[r²SCAN] trigonal Re2WC (P3m1, trigonal): G = 168 GPa, Young's modulus E = 439 GPa
[GGA-PBEsol] cubic Ta3Sb (Pm-3n, cubic): G = 92 GPa, Young's modulus E = 240 GPa